Computed values

According to r²SCAN + T-matrix and Boltzmann transport, beryllium on the silicon site in 3C-silicon carbide in F-43m (q = -2, defect density 1×10²⁰ cm⁻³, without phonon-carrier scattering) (remark: this method missed its lab check on dopants that give free carriers; the change in the bonds probably reaches beyond the atoms calculated) has a LTC at 300 K with the defect modelled solely by its mass difference ΔM of 419 W/m·K.